Simulation summary

PBEsol ΔSCF on r2SCAN+rVV10 geometries predicts that a surface Ru atom (bonded to 6 Al and 4 Ru, and to C and O of the adsorbate; 0.1 Å above the adsorbate-free surface's top heavy atom) beside intact adsorbed HCHO on clean (110) surface of RuAl (surface coverage 1.00 nm⁻²) (remark: its lab check passed, but had no case like this; its calibration, in a metal, may not carry over) has a core-level Ru 3d5/2 binding energy (from the Fermi level, calibrated to one measured line) of 278.98 eV. PBEsol ΔSCF on r2SCAN+rVV10 geometries predicts that the clean (110) surface of RuO₂ (remark: its calibration, in a metal, may not carry over) has a core-level Ru 3d5/2 binding energy (interior line, in the bulk, from the Fermi level, calibrated to one measured line) of 280.76 eV. RPBE ΔSCF on r2SCAN+rVV10 geometries gives a surface Ru atom (bonded to 9 Ru, and to O of the adsorbate; 1.2 Å below the adsorbate-free surface's top heavy atom; one of 3 alike) beside reacted MeSO3H (split into CH3O3S (on Ru) and H (on O)) on Ru(0001)-(2×2) with 0.25 ML of O in hcp sites (surface coverage 0.99 nm⁻²) (remark: its lab check passed, but had no case like this; other products may be lower) a core-level Ru 3d5/2 binding energy (from the Fermi level, calibrated to one measured line) of 279.91 eV and a core-level Ru 3d5/2 binding-energy shift (relative to the substrate's own line) of -0.08 eV. HSE06 ΔSCF on r2SCAN+rVV10 geometries predicts that a Ru atom (bonded to 10 C) of intact adsorbed (2,4-dimethylpentadienyl)(ethylcyclopentadienyl)ruthenium on hydroxylated monoclinic HfO2(-111), with 2.3 terminal OH and 2.3 bridging OH per nm² (coverage 0.76 per nm²) (remark: its lab check passed, but had no case like this; its calibration, in a metal, may not carry over; less sure for a transition metal in a compound) has a core-level Ru 3d5/2 binding energy (from the vacuum level of the adsorbate-free surface, calibrated to one measured line) of 285.64 eV. PBEsol ΔSCF on r2SCAN+rVV10 geometries predicts that a Ru atom (in C8H8O2Ru; bonded to 4 C, and to O and 3 Mo of the surface) of reacted tricarbonyl(1,3-cyclohexadiene)ruthenium (split into C8H8O2Ru (on Mo and O) and CO (on Mo)) on O(2×1)/Mo(110) with threefold-hollow adsorption at θ_O = 0.5 (surface coverage 0.89 nm⁻²) (remark: its lab check passed, but had no case like this; its calibration, in a metal, may not carry over; other products may be lower; less sure for a transition metal in a compound) has a core-level Ru 3d5/2 binding energy (from the Fermi level, calibrated to one measured line) of 280.15 eV.